DFT results

B3LYP-D4/C-PCM with no outer waters gives the aqueous [Cu(C$_4$H$_4$O$_5$)(H$_2$O)$_5$] complex (octahedral, doublet, ligand bound by 1 carboxyl O, protonated at alcohol O; ligand, in any protonation state: L-malate) a highest vibrational wavenumber in the harmonic approximation of 3844 1/cm. PBE0-D3(BJ) gives the gas-phase reaction Hf(NMe2)3(O2CH) → HfH(NMe2)3 + CO2 an absolute wavenumber of the transition state's imaginary normal mode of 205 1/cm, a d$_{TS}$(C-H), breaking bond of 1.955 angstrom, a d$_{TS}$(Hf-O), breaking bond of 2.550 angstrom and a transition-state Hf-H bond length (bond being formed) of 1.923 angstrom. r²SCAN gives Ti (P6$_3$/mmc) (stretched along [2$\bar{1}$$\bar{1}$0], otherwise unconstrained) (remark: in r2SCAN the structure is unstable, or nearly so, even before it's strained) a relative change in volume ΔV/V$_0$ under 1% tensile strain of 0.4 %, a relative change in volume ΔV/V$_0$ under 2.5% tensile strain of 0.9 %, a relative change in volume ΔV/V$_0$ under 5% tensile strain of 1.4 %, a relative change in volume ΔV/V$_0$ under 6.2% tensile strain of 1.5 % and a relative change in volume ΔV/V$_0$ under 7.5% tensile strain of 1.4 %. r2SCAN with HSE06 band edges predicts that Re at the La position in A-type La$_2$O$_3$ (remark: spin-orbit coupling matters here, and is left out; less sure for a partly filled d or f shell; r2SCAN misplaces the host's 4f levels; the host's gap may be too narrow) has an acceptor level (0/−) above E$_v$ of 3.33 eV, an acceptor level (0/−) below E$_c$ of 1.95 eV, a double acceptor level (−/2−) above E$_v$ of 4.48 eV and a double acceptor level (−/2−) below E$_c$ of 0.80 eV. rev-vdW-DF2 gives the SiI* → I* + Si* step on silicon-terminated TaSi$_2$(10$\bar{1}$2) (remark: not checked against measurements; the surface itself rearranges) a reaction energy with each species adsorbed separately of -0.30 eV. transition-state theory on r2SCAN+rVV10 predicts that the reaction Si-CH3 + HCl → Si-Cl + CH4 of one molecule with one Si-CH3 bond in porous OSG (SiCOH) with CH3/Si = 2/3 (Si$_{27}$C$_{18}$O$_{45}$H$_{54}$ cell) (site selected for a low-lying product state, Si–C distance 1.84 Å, first shell of 3 O and 1 C for the attacked Si, 3 H and 1 Si for the leaving C, Si–C–neighbor angles 110°, 111°, 111°) (remark: not checked against measurements; the glass is a bond-switching model; no tunnelling or back reaction) has a log10 of the pre-exponential factor in s⁻¹ at 25 °C, including the zero-point contribution of 12.1, a log10(k/s⁻¹) at 400 °C, with the molecule already next to the bond of -3.1, a log₁₀ of the pseudo-first-order rate constant per bond in s⁻¹, in equilibrium with gas at 1 bar and 400 °C of -6.8, a log10 of the pre-exponential factor in s⁻¹ at 400 °C, including the zero-point contribution of 12.0, a log10(k/s⁻¹) at 900 °C, with the molecule already next to the bond of 3.3 and a log₁₀ of the pseudo-first-order rate constant per bond in s⁻¹, in equilibrium with gas at 1 bar and 900 °C of -1.4. DD-PBE0 on r2SCAN geometries gives a single extra Cu atom in B- and P-containing silicate glass (BPSG) with 3 B and 2 P per 14 Si (q = +1, E$_F$ = E$_g$/2 above the VBM, average of the lowest-energy sites of all cells) (remark: not checked against measurements; the glass is a bond-switching model) an incorporation energy relative to an isolated Cu atom of -2.96 eV. r2SCAN+rVV10//rev-vdW-DF2 gives the reaction of adsorbed HBr with adsorbed O to give adsorbed OH and adsorbed Br on the Si-terminated (110) surface of Mo$_5$Si$_3$ (remark: the same calculation in rev-vdW-DF2 missed its lab check) an E$_a$ relative to separately adsorbed reactants of 0.05 eV. r2SCAN-D4//PBE0-D3(BJ) predicts that gaseous Sb(NMe2) (remark: a ground state's spin is unsure) has an energy of the broken-symmetry singlet relative to the triplet of 11.1 kJ mol⁻¹. rev-vdW-DF2 gives BN(C(CH3)(NCH3))(CH3) adsorbed on Ru(10-11) a net atoms-in-molecules (AIM) charge of the adsorbate of -0.07 e, a work function shift on adsorption at 1 adsorbate per 0.93 nm² of -1.62 eV and a top harmonic vibrational frequency of the adsorbed species of 3061 1/cm. rev-vdW-DF2//r2SCAN+rVV10 predicts that the reaction MoOF4 → MoOF3* + F* (opening one of the surface's Si-O bonds) on methyl-terminated amorphous SiO$_2$ with residual OH (2.8 Si-CH$_3$ and 1.4 OH per nm²), a model of SiOCH (simulation cell cross-section 1.45 nm²) (remark: r2SCAN+rVV10 missed its lab check on barriers; a higher saddle may lie on the way; one patch of a glass that a learned potential made; the slab may have a lower form) has an activation energy from the adsorbed state of 1.06 eV and an apparent barrier (transition state vs. separated reactants) of 0.36 eV. r²SCAN gives an isolated [100] wire in vacuum, 0.46 nm in diameter, of NiAl (Pm$\bar{3}$m) (Al$_2$Ni$_2$ per period, 4 atoms in total) (remark: the relaxation wasn't fully converged; magnetic here, unlike the bulk, perhaps spuriously; its moments gain little, and may vanish with more k-points) a density of states at the Fermi level of 0.705 states/(eV atom). r2SCAN-D4//ωB97X-D3(BJ) gives the gas-phase abstraction RhCl(PF3)2 + SiH3 → Rh(PF3)2 + SiH3Cl (remark: the same calculation in ωB97M-V missed its lab check on activation energies; the saddle lies below the separated products; part of the path wasn't followed, so the barrier may be higher) a transition-state enthalpy at 298 K (relative to the separated reactants, doublet path) of -142.5 kJ/mol. HSE06 on r2SCAN geometries predicts that an O atom (bonded to 2 In and 1 Zn; to 2 In and 2 Zn without the defect; 3.81 Å from the defect) at an O vacancy (charge +2; the missing O was bonded to 3 In and 1 Zn; nearest metals Zn at 1.9 Å, In at 2.3 Å, In at 2.6 Å, In at 2.7 Å and In at 3.2 Å) in amorphous In-Zn mixed oxide with a molar In-to-Zn ratio of 2:1 (remark: such values missed their lab check; a learned potential made the glass) has an electric quadrupole coupling constant C_Q of the O-17 nucleus of 4.03 MHz. r²SCAN predicts that an O atom (bonded to 3 In; to 3 In and 1 Ga without the defect; 1.65 Å from the defect) at interstitial H (charge -1; as a hydroxyl; nearest metals Ga at 2.5 Å, Ga at 2.7 Å, In at 2.8 Å, In at 3.0 Å and Ga at 3.2 Å) in amorphous In-Ga-Zn oxide (In:Ga:Zn = 2:3:1) (remark: such values missed their lab check; a learned potential made the glass; it may ionize in a larger cell; metals trap two of the electrons, and in HSE06 such forms are almost never as stable as charge +1) has an electric quadrupole coupling constant C_Q of the O-17 nucleus of 2.70 MHz and an electric field gradient asymmetry parameter of 0.54. HSE06-D3(BJ)//r2SCAN+rVV10 predicts that the reaction Mo(C6H6)2 → Mo(C6H6)* + C6H6 at a full inhibitor layer of acetylacetone (enol) (bound by Hacac + NH2* → C5H7O2* + NH3; 3.4 per nm²), less one molecule per cell, on amorphous Si$_3$N$_4$ with surface densities of 4.3 NH$_2$ and 4.3 NH per nm² (simulation cell cross-section 1.16 nm²) (remark: not checked against measurements; a structure isn't fully relaxed; an unconfirmed saddle; its edge-sharing tetrahedra may be unusually reactive; one patch of a glass that a learned potential made; the slab has a lower form) has an apparent barrier (transition state vs. separated reactants) of 2.13 eV and an increase in TS energy caused by the inhibitor, relative to the uninhibited surface, each at its best site of 1.05 eV.